First-principles data

r²SCAN run on tetrataenite (FeNi) finished: crystal density = 8.52 g/cm³, formation energy with respect to competing phases = -8 meV/atom, cohesive energy per atom = 4.76 eV per atom, DOS at EF = 0.61 per eV per atom; vs measured: FeNi (tetrataenite, P4/mmm): density = 8.275 g/cm³ (calculated from cell)